PNO (Cc) ((001) in-plane biaxial strain of +3%, no out-of-plane cell relaxation) was studied in HSE06, where its theoretical band gap Eg equals 6.6 eV. GeSi6C (P3m1) (+0.5% equibiaxial strain in (0001)) was studied in GFN1-xTB (tight binding), where its theoretical band gap Eg equals 0.2 eV. Rh2Zn4GeSi (P-6m2) was studied in HSE06, where its theoretical band gap Eg equals 0.0 eV. PtSnSeS2 (C2/m) (-0.75% equibiaxial strain in (010)) was studied in LDA (remark: doubtful: the step to a band edge, which was taken from another method's bands, may not hold here), where its theoretical band gap Eg equals 0.9 eV.